DFT results

hydroxylated monoclinic ZrO2(-111), with 4.5 bridging OH per nm², etch step *Zr + *OH + HF(g) + NH3(g) → *Zr-F + H2O(g) + NH3(g) (HF turning OH into H2O, with NH3 as the proton's relay), 1.33 nm² cell by ωB97M-V//r2SCAN+rVV10 (remark: not checked against measurements) => co-adsorption energy of both molecules before reaction (negative if bound) -1.85 eV, E_rxn, isolated reactants to isolated products -0.47 eV, energy of the adsorbed product state with respect to the separated reactants -2.24 eV, desorption energy of the two gaseous products together 1.77 eV
bare Ru(0001), reaction [C4H9S]* + CoCp(CO)2 → [C4H9S]Co(C5H5)(CO)* + CO (CoCp(CO)2 = dicarbonyl(cyclopentadienyl)cobalt) at a full inhibitor layer of butanethiol (bound by BuSH → C4H9S* + ½ H2; 5.7 per nm²), less one molecule per cell,, 1.57 nm² cell by optB88-vdW//r2SCAN+rVV10 (remark: not checked against measurements; from a constrained structure, not a true saddle; the top may be a constrained point on the way into the layer) => TS energy relative to separated reactants 0.61 eV
amorphous Al2O3 with 7.2×10¹⁴ OH/cm², methylsilane adsorbed, 1.11 nm² cell by optB88-vdW//r2SCAN+rVV10 (remark: not checked against measurements; includes a surface proton's move; one patch of a glass that a learned potential made; the slab has a lower form) => molecular adsorption energy (negative if bound) -0.59 eV
freestanding (211)-oriented antipolar Pbca HfO2 thin film with a thickness of 5 cation layers, indexed on a 10.0 × 5.2 × 5.0 Å cell, at +3% biaxial strain, bare by r2SCAN on r2SCAN+rVV10 geometries (remark: not checked against measurements) => E_surf (mean of both faces, relative to the equally strained crystal) 1.48 J/m², total energy referenced to the zero-strain bulk monoclinic phase (space group P21/c) 545.8 meV per cation, energy of the equally strained parent crystal relative to the unstrained bulk monoclinic (P21/c) phase 106.6 meV per cation, absolute value of the vacuum-level discontinuity across the film 0.70 eV